Calculated properties

Q: What does derived from G0W0 from HSE06 give for PbPr₂Ge₂S₈ [#9] (remark: 4f levels left out)?
A: The G0W0 correction to the HSE06 band gap is 0.67 eV.

Q: What does r²SCAN+U give for RbLi₂FeO₃ [#63]?
A: The magnetic moment per atom is 0.0 μ_B/atom.

Task: estimate the r²SCAN+D4 result for a (110)-oriented surface of C₁₂N₂Br₂F₈ [#14].
Answer: surface energy 0.1 J m⁻²

Q: What does DFT-r2SCAN give for a (010)-oriented surface of MgSb₂(PO₄)₂(OH)₂ [#1]?
A: The surface energy is 0.4 J m⁻².

Task: estimate the DFT-r2SCAN result for the (110) surface of YTaN2 [Pnma].
Answer: WF 3.1 eV

Q: What does DFT-r2SCAN give for Sc₃HgN [#221]?
A: The ρ is 6.70 g/cm3, the decomposition energy (negative if stable) is -106 meV per atom, the energy of cohesion is 4.71 eV per atom and the electronic DOS g(EF) is 0.16 per eV per atom.

Q: What does DFT-r2SCAN give for Mn₃GaN [#221]?
A: The ρ is 6.52 g/cm3, the energy of cohesion is 3.87 eV per atom and the electronic DOS g(EF) is 0.532 per eV per atom.

Task: estimate the DFT-r2SCAN result for a (113)-oriented surface of Ni₂RhP [#63] (without spin polarization).
Answer: surface energy 1.9 J m⁻²